Simulation summary

At the r2SCAN-D4//PBE0-D3(BJ) level, the gas-phase reaction Al(C2H5)2Cp → Al(C2H5)(CH2)Cp + CH3 (remark: not checked against measurements) shows an enthalpy of reaction at 298 K of 312.0 kJ/mol. According to r2SCAN-D4//PBE0-D3(BJ), the gas-phase reaction Sc(iPr)3 → ScH(iPr)2 + propene (remark: not checked against measurements) has an enthalpy of reaction at 298 K of 104.3 kJ/mol. At the optB88-vdW//PBE0-D3(BJ) level, the gas-phase reaction Pt(MeCp)(CH3)3 → Pt(MeCp)(CH2)(CH3) + CH4 (remark: not checked against measurements) shows an enthalpy of reaction at 298 K of 73.2 kJ/mol. According to ωB97M-V//ωB97X-D3(BJ), the gas-phase ligand-exchange reaction Al(CH3)3 + BH3 → AlH(CH3)2 + BH2CH3 (remark: not checked against measurements) has a ΔH_rxn at 298 K of -12.3 kJ/mol, a reaction Gibbs energy ΔrG at 100 °C and 1 bar of -21.3 kJ/mol, a reaction Gibbs energy ΔrG at 200 °C and 1 bar of -24.0 kJ/mol, a reaction Gibbs energy ΔrG at 300 °C and 1 bar of -26.7 kJ/mol and a reaction Gibbs energy ΔrG at 400 °C and 1 bar of -29.5 kJ/mol. According to r2SCAN-D4//ωB97X-D3(BJ), the gas-phase ligand-exchange reaction RhCl3 + Si2H6 → RhHCl2 + SiH3SiH2Cl (remark: not checked against measurements; a ground state's spin is unsure) has a ΔH_rxn at 298 K of -107.5 kJ/mol. According to optB88-vdW//PBE0-D3(BJ), the gas-phase reaction SiH2Br2 → SiHBr + HBr (remark: not checked against measurements) has an enthalpy of reaction at 298 K of 254.4 kJ/mol. At the r2SCAN-D4//PBE0-D3(BJ) level, the gas-phase reaction cyclo[CH(SiI3)CHCHCHCH] → Cp + SiI3 (remark: not checked against measurements) shows an enthalpy of reaction at 298 K of 248.0 kJ/mol. At the ωB97M(2)//PBE0-D3(BJ) level, the gas-phase reaction TiCp2Cl2 + H2O → TiCpCl2(OH) + CpH (remark: not checked against measurements) shows an enthalpy of reaction at 298 K of 18.4 kJ/mol. According to RPBE//PBE0-D3(BJ), the gas-phase reaction Si2H6 → SiH3SiH + H2 (remark: not checked against measurements) has an enthalpy of reaction at 298 K of 216.6 kJ/mol. According to ωB97M-V//ωB97X-D3(BJ), the gas-phase abstraction Al(CH3CH(CH3)O)(CH3)2 + CH3 → Al(CH3CH(CH2)O)(CH3)2 + CH4 has a ΔH_rxn at 298 K of -10.0 kJ/mol, a reaction Gibbs energy ΔrG at 100 °C and 1 bar of -6.8 kJ/mol, a reaction Gibbs energy ΔrG at 200 °C and 1 bar of -6.0 kJ/mol, a reaction Gibbs energy ΔrG at 300 °C and 1 bar of -5.3 kJ/mol and a reaction Gibbs energy ΔrG at 400 °C and 1 bar of -4.6 kJ/mol. According to PW6B95-D3(BJ)//ωB97X-D3(BJ), the gas-phase reaction MoOF4 + HOSiH2OSiH2OH → Mo(OSiH2OSiH2OH)(OH)F4 (second reactant: a molecular model of a pair of neighbouring silanols; surface modeled: silica) (remark: not checked against measurements) has a ΔH_rxn at 298 K of -7.6 kJ/mol. At the CCSD(T)//ωB97X-D3(BJ) level, the gas-phase conversion of SnCl4 to Sn(SiH3)Cl3 via silylation by Si2H6 with release of SiH3Cl (remark: not checked against measurements) shows a ΔH_rxn at 298 K of -54.1 kJ/mol. According to PBE0-D3(BJ), the gas-phase reaction Al(CH3CH(CH2)CH3)2(MeCp) → Al(CH3CH(CH2)CH3)(MeCp)(CH3) + CH3CHCH2 (remark: not checked against measurements) has an enthalpy of reaction at 298 K of 91.7 kJ/mol and a ΔS_rxn (298 K, 1 bar) of 192 J/(mol K). According to PBE0-D3(BJ)//ωB97X-D3(BJ), vapor-phase HCl addition to OsO4 producing OsO3(OH)Cl (remark: not checked against measurements) has a ΔH_rxn at 298 K of 53.3 kJ/mol. At the ωB97M-V//ωB97X-D3(BJ) level, the gas-phase protolysis WF6 + (CH3)2NNH2 → W(CH3N(CH3)NH)F5 + HF (remark: this method missed its lab check on transition metals' reaction enthalpies) shows a ΔH_rxn at 298 K of -8.5 kJ/mol, a reaction Gibbs energy ΔrG at 100 °C and 1 bar of -2.5 kJ/mol, a reaction Gibbs energy ΔrG at 200 °C and 1 bar of -0.7 kJ/mol, a reaction Gibbs energy ΔrG at 300 °C and 1 bar of 0.9 kJ/mol and a reaction Gibbs energy ΔrG at 400 °C and 1 bar of 2.4 kJ/mol. According to PBE0-D3(BJ), the gas-phase reaction vtms → Si(CH2)(CH3)2 + C2H4 (vtms: vinyltrimethylsilane, SiC5H12) (remark: not checked against measurements) has an enthalpy of reaction at 298 K of 225.8 kJ/mol and a ΔS_rxn (298 K, 1 bar) of 150 J/(mol K). At the rev-vdW-DF2//PBE0-D3(BJ) level, the gas-phase reaction Rh(CH2CHCH2)(CO)2 → Rh(CH2CHCH2)(CO) + CO (remark: not checked against measurements) shows an enthalpy of reaction at 298 K of 202.7 kJ/mol. According to PBE0-D3(BJ), the gas-phase reaction Hf(NMe2)4 + H2O → Hf(NMe2)3(OH) + HNMe2 (remark: not checked against measurements) has an enthalpy of reaction at 298 K of -56.0 kJ/mol and a ΔS_rxn at 298 K and 1 bar of 36 J/(mol K). At the r2SCAN-D4//PBE0-D3(BJ) level, the gas-phase reaction SnMe4 + NH3 → SnMe3(NH2) + CH4 (remark: not checked against measurements) shows an enthalpy of reaction at 298 K of -24.4 kJ/mol. At the ωB97M-V//ωB97X-D3(BJ) level, the gas-phase protolysis Rh(C2H4)2Cp + HI → Rh(C2H4)2I + CpH (remark: this method missed its lab check on transition metals' reaction enthalpies) shows a ΔH_rxn at 298 K of 70.2 kJ/mol, a reaction Gibbs energy ΔrG at 100 °C and 1 bar of 57.9 kJ/mol, a reaction Gibbs energy ΔrG at 200 °C and 1 bar of 54.8 kJ/mol, a reaction Gibbs energy ΔrG at 300 °C and 1 bar of 51.9 kJ/mol and a reaction Gibbs energy ΔrG at 400 °C and 1 bar of 49.1 kJ/mol. According to r2SCAN-D4//PBE0-D3(BJ), the gas-phase reaction SbH2(iPr) → SbH3 + propene (remark: not checked against measurements) has an enthalpy of reaction at 298 K of 90.7 kJ/mol. According to ωB97M-V//PBE0-D3(BJ), the gas-phase reaction Hf(iPr)(OMe)3 → HfH(OMe)3 + propene (remark: not checked against measurements) has an enthalpy of reaction at 298 K of 96.9 kJ/mol, a ΔG_rxn at 298 K and 1 bar of 50 kJ/mol, a ΔG_rxn at 500 K and 1 bar of 15 kJ/mol and a ΔG_rxn at 700 K and 1 bar of -19 kJ/mol. At the PBE0-D3(BJ)//ωB97X-D3(BJ) level, the gas-phase oxidative addition RhCl(PF3)2 + CH3CH2I → Rh(C2H5)ClI(PF3)2 (remark: the same calculation in ωB97M-V missed its lab check on transition metals' reaction enthalpies) shows a ΔH_rxn at 298 K of -95.6 kJ/mol. According to r2SCAN-D4//PBE0-D3(BJ), the gas-phase reaction GeMe3(OiPr) → GeHMe3 + Me2CO (remark: not checked against measurements) has an enthalpy of reaction at 298 K of 88.5 kJ/mol.